DFT results

CO2 (space group R-3m) / rVV10 / effective mass of electrons: 0.80 m₀
InScZnO4 (space group R3m, no. 160), (0001)-plane biaxial strain: +1% / optB86b-vdW / effective mass of electrons: 0.26 m₀